Calculated properties

Hf2TaC3 (Pnma) was studied in revTPSS, where its net magnetic moment equals 0.00 μB/atom. Within r²SCAN+rVV10, Mn2TiS6 (P-3m1) (remark: the magnetic order is undecided) is found to have a net magnetic moment of 0.67 μB/atom. Within DFT-r2SCAN, Nb₂S (C2/m, no. 12) is found to have a net magnetic moment of 0.00 μB/atom. Within r²SCAN+U, Ni₇SnTa₁₆O₄₈ (C2/m, no. 12) is found to have a net magnetic moment of 0.17 μB/atom. C15 SrPd₂ was studied in DFT-r2SCAN, where its net magnetic moment equals 0.00 μB/atom. In₇CrSi₄F₂₄ (P4̄3m, no. 215) was studied in PBE0 (remark: the magnetic order is undecided), where its net magnetic moment equals 0.14 μB/atom. Fe₇Os (Im3̄m, no. 229) was studied in DFT-r2SCAN, where its net magnetic moment equals 2.44 μB/atom. TlTa₂S₄ (P6̄m2, no. 187) was studied in r²SCAN+rVV10, where its net magnetic moment equals 0.00 μB/atom. Within DFT-r2SCAN, Er₅Rh₂O₁₂ (C2/m, no. 12) (remark: 4f moments left out; the magnetic order is undecided) is found to have a net magnetic moment of 0.16 μB/atom. Mg56Si7CN48 (F222) was studied in DFT-r2SCAN, where its net magnetic moment equals 0.00 μB/atom. Within DFT-r2SCAN, NaCaBi2 (P4/mmm) is found to have a net magnetic moment of 0.00 μB/atom. Within r²SCAN+rVV10, AgBi₅Nb₄O₁₈ (Cm, no. 8) is found to have a net magnetic moment of 0.00 μB/atom. gadolinium pyrosilicate (P2₁/c, no. 14) was studied in BEEF-vdW (remark: the magnetic order is undecided), where its net magnetic moment equals 0.00 μB/atom. BaAu₂Sb₂ (P2₁/m, no. 11) was studied in r²SCAN+rVV10, where its net magnetic moment equals 0.00 μB/atom. Within DFT-r2SCAN, KCu₄Sb₂ (R3̄m, no. 166) is found to have a net magnetic moment of 0.00 μB/atom. Within DFT-r2SCAN, BaC4O4 (I4/mcm) is found to have a net magnetic moment of 0.00 μB/atom.